Simulation summary

Formula, System, Functional, d_avg of the bonds involved in the stretching mode [Å], Cartesian force constant of the bonded pair projected onto the bond axis [eV/Å²]
α-cristobalite SiO2(101) with 4.9 single silanols per nm², "band of the C-H stretch of CH bonded to two C and Ru (4 modes per cell) at the reacting site before the step O-Ru(EtCp)* + N2H4 → O-Ru(NHNH2)* + EtCpH (earlier: Ru(EtCp)(dmpd) binds at O-H and loses dmpd as Hdmpd; dmpd = 2,4-dimethylpentadienyl), 1.6 nm² cell", r²SCAN+rVV10, 1.082, 33.5